Calculated properties

| Crystal | Symmetry | Method | Enthalpy of formation [eV/atom] |
|---|---|---|---|
| Hf₂Ir₃Sn₂ | R3m, no. 160 | r²SCAN | -0.74 |